When a Zn atom (neighbours O at 1.89, 2.06, 2.07, 2.07 and 2.31 Å; nearest metal In at 2.98 Å; 3.09 Å from the defect) at interstitial H (charge +1; as a hydroxyl; nearest metals Zn at 2.3 Å, In at 2.5 Å, Zn at 2.6 Å, Ga at 2.6 Å and Zn at 2.8 Å) in amorphous InGaZnO4 is calculated with HSE06 on r2SCAN geometries (remark: such values missed their lab check; a learned potential made the glass), the quadrupole coupling C_Q of ⁶⁷Zn is -17.6 MHz and the field-gradient asymmetry η is 0.29.